the gas-phase reaction Si(NEt2)4 + HF → SiF(NEt2)3 + HNEt2; PBE0-D3(BJ); magnitude of the imaginary frequency at the transition state 212 cm⁻¹; transition-state F-H bond length (bond being broken) 1.445 angstrom; transition-state Si-N bond length (bond being broken) 1.924 angstrom; forming N-H bond length in the transition state 1.065 angstrom; forming Si-F bond length in the transition state 2.218 angstrom
Al3Os2 [I4/mmm, #139], V_Os; r2SCAN + dilute-defect thermodynamics with r2SCAN vibrations (remark: this method missed its lab check on diffusion in compounds; uses lower magnetic states in which it wasn't relaxed); base-10 logarithm of the equilibrium number of defects per lattice site at 400 °C in the stoichiometric compound -13.8; log10 c_eq (per lattice site) at 400 °C, Al-rich by 0.2 at.% -8.9; log10 c_eq (per lattice site) at 400 °C, Os-rich by 0.2 at.% -18.7